Simulation summary

With TASK, we obtain for Ga on Hf's site near the interface of amorphous HfO2 on amorphous InGaZn4O7 (6.0 Å into the amorphous HfO2 from interface 2, at a site bonded to 6 O) (remark: one site in one model; the glass itself may hold the carrier; involves a charge at which the stack's own anions bond to each other; the same calculation in HSE06 missed its lab check) a (+1/-1) charge transition level above the a-InGaZn4O7 VBM of 0.66 eV.